First-principles data

cubic PbCa6O8 (space group Fm-3m, #225) | HSE | enthalpy of formation -2.6 eV per atom